rhombohedral dizirconium carbide (R-3m), (11-20)-oriented surface, 8.3 Å thick film by r2SCAN+rVV10 → work function 3.10 eV
hexagonal Hf2GeN (P63/mmc) by HSE06 → computed band gap 0.00 eV
YPd5Ga (P4/mmm) by r2SCAN+D3(BJ) → density of states within about 0.4 eV of the Fermi level 0.359 states/eV per atom
NbSn2 (I4/mmm), (100) surface, 5.4 Å film by r2SCAN+SOC (remark: doubtful: it includes the strain energy of another functional's geometry) → surface energy 1.28 J/m2